[GFN1-xTB (tight binding)] intermetallic WPt7 (I4/mmm) (remark: without LO-TO splitting): top zone-centre optical mode = 151 1/cm
[PET-OMat-S (machine-learned potential)] intermetallic RhPt5 (Cmmm) (remark: without LO-TO splitting): top zone-centre optical mode = 189 1/cm